r2SCAN ΔSCF on r2SCAN+rVV10 geometries gives a surface Zn atom (bonded to 4 O; 1.4 Å below the adsorbate-free surface's top heavy atom) beside the adsorbed product of the step O-ZnEt* + OH → O-Zn(OH)* + Et (earlier: ZnEt2 binds at O-H and loses Et as C2H6) on hydroxylated w-ZnO(0001) with a bridging OH coverage of 5.6 nm⁻² (coverage 0.92 per nm²) (remark: its lab check passed, but had no case like this; the slab has an unscreened polarization field; the product may have lower forms) a final-state component of the Zn 2p3/2 CLS (referenced to the substrate line) of 0.16 eV.
r2SCAN ΔSCF on r2SCAN+rVV10 geometries gives a surface Hf atom (bonded to 4 O, and to 2 Cl of the adsorbate; 0.8 Å below the adsorbate-free surface's top heavy atom) beside reacted TaCl5 (split into Cl4Ta (on Hf and O) and Cl (on Hf)) on clean (001) face of HfO₂ in the monoclinic phase (coverage 0.95 per nm²) (remark: its lab check passed, but had no case like this; the surface is metastable, as it has a lower form; other products may be lower; less sure for a transition metal in a compound) a ΔEB(Hf 4f7/2) relative to the substrate line of 0.24 eV, an initial-state contribution to the Hf 4f7/2 core-level shift relative to the substrate peak of 0.18 eV and a final-state component of the Hf 4f7/2 CLS (referenced to the substrate line) of 0.06 eV.
ωB97M-V/SMD//B3LYP-D4 predicts that the aqueous cleavage of the Si-As bond of SiH2(OH)-AsH2 (a cluster model of arsenic-doped silicon) by water (helped by NH3) (3 further explicit waters, etchant at 1 mol/L, associative path) (remark: this method missed its lab check) has an electronic energy of the pre-reaction complex with respect to the separated reactants of -42.0 kJ/mol, an electronic energy of the first saddle point (Si–O bond making with H transfer) relative to the separated-reactant asymptote of -1.5 kJ/mol, an electronic energy of the first intermediate (adduct) relative to the separated reactants of -29.2 kJ/mol, a second-step (Si–As bond scission) transition-state electronic energy relative to the reactants at infinite separation of -29.4 kJ/mol, an electronic energy of the bond-cleaved second intermediate (new substituent at the center) measured from the reactants at infinite separation of -58.0 kJ/mol and a TS3 electronic energy (H transfer, vs. free reactants) of -32.4 kJ/mol.
rev-vdW-DF2//r2SCAN+rVV10 predicts that the removal of one surface atom as Ru(g) on H-covered Ru(101̄0) at a coverage of 13.1 H atoms/nm², starting from the clean surface (0.92 nm² cell) (remark: not checked against measurements; an upper bound; r2SCAN+rVV10's magnetism here may be an artefact) has an energy of removal at the most favourable site found, using surface ligands where any are needed of 8.34 eV.
r2SCAN+rVV10 gives C2H6 adsorbed on amorphous Al2O3 with 7.2 F per nm² (coverage 0.90 per nm², intact) (remark: not checked against measurements; one small patch, and a learned potential made the glass; the surface is metastable, as it has a lower form) a binding energy to the surface (negative if bound) of -0.37 eV.
GGA-PBEsol gives an isolated Ag adatom on 2 ML of pseudomorphic Ag on Mo(110) (remark: not checked against measurements; probably depends on the cell's size; the added element's arrangement is assumed) a lowest-barrier direction's hop activation energy of 0.257 eV.
harmonic transition-state theory on rev-vdW-DF2 predicts that the dissociation of AlI₃* into AlI₂* and I* on the Al-terminated Al₃Ti(110) surface precovered with 17.1 Al atoms/nm² (1.4 nm² cell) (remark: this method missed its lab check on clean surfaces' barriers; the surface itself rearranges; may be too fast, as any rise to the separated fragments isn't counted) has a log10 of the forward rate constant in s⁻¹ at 200 °C of 12.8, a log10 of the forward rate constant in s⁻¹ at 300 °C of 12.8 and a log10 of the forward rate constant in s⁻¹ at 400 °C of 12.8.
r²SCAN predicts that an O vacancy with added H and OH near the interface of SiO2 on the polar faces of 4H-SiC (0.9 Å into the amorphous SiO2 from interface 1, the Si face, (0001), of 4H-SiC against SiO2) (remark: one site in one model; shallow levels aren't counted; a lower structure may be missing) has a lowest-formation-energy charge state with the Fermi level at the valence band edge of 4H-SiC of 2 e and a most stable charge state when EF lies at the CBM of 4H-SiC of 0.00 e.
TASK on r2SCAN geometries predicts that heavily doped Si (Fd-3m) with Pb substituting for 0.781% of the host atoms (3.9×10²⁰ cm⁻³) (periodic array of neutral dopants, at the undoped r2SCAN lattice, no spin-orbit coupling) (remark: not checked against measurements) has a zone-folding-corrected conduction-band group velocity relative to the undoped band's, at the Fermi level that one electron per dopant would give of 1, a conduction-band unfolding weight at the nominal Fermi energy for one electron per impurity of 97 %, a lead admixture in the conduction band at the level reached if each dopant gave one electron of 1.3 % and a percentage contribution of the replaced atom to the undoped conduction band, at the level it would fill to if each dopant gave one electron of 0.8 %.
r2SCAN+rVV10 gives La-doped polar orthorhombic ZrO₂ (Pca2₁) with La on 6.25% of cation sites and charge-compensating vacancies on 1.56% of O sites ((001) film at -1% biaxial strain, one quasi-random Zr30La2O63 cell, uniform polarization reversal with the polar and spacer layers swapping roles) (remark: not checked against measurements) a ΔEsw (switching barrier) of 39.7 meV per formula unit, a ΔE(reversed − initial), same dopant site occupancy of 33.4 meV per formula unit and a ferroelectric polarization Ps along c, half of the total reversal 2P_s of 47.4 μC/cm2.
HISS gives a silicon vacancy (V_Si) in the vicinity of the Si(001)-HfSiO₄ interface (3.1 Å into the Si from interface 1, the upper (001) face of Si against HfSiO4, at a site bonded to 4 Si, Fermi level at the VBM of Si, against Si) (remark: one site in one model; includes a wider rearrangement of the stack; the defect moves or rebonds away from this site; not checked against measurements) a defect formation energy in charge state 0 of 2.61 eV and a defect formation energy in charge state -1 of 4.31 eV.
r2SCAN ΔSCF on r2SCAN+rVV10 geometries gives a Cl atom (in Cl2H2O2V; bonded to V; accepting an H bond from O) of the adsorbed product of the step O-VOCl2* + H2O → O-VCl2(OH)2* (earlier: VOCl3 binds at O-H and loses Cl as HCl) on OH-terminated α-cristobalite SiO₂(101) bearing 4.9 single Si–OH groups per square nanometer (coverage 0.61 per nm²) (remark: not checked against measurements; the product may have lower forms) a Cl 2p3/2 BE shift (reference: Cl attached to V in VOCl₃ vapor) of -2.09 eV, an initial-state component of the Cl 2p3/2 binding energy shift with respect to Cl bound to V in gaseous VOCl₃ of -1.37 eV and a Cl 2p3/2 BE shift due to final-state effects, referenced to Cl bound to V in VOCl₃ vapor of -0.72 eV.